Simulation summary

## CsAlTe2 in I-42d, (101) surface
r2SCAN+rVV10 results
γ_surf: 0.38 J/m2

## CaTh(PO4)2 in Pmmn
r2SCAN meta-GGA results
K0: 106 GPa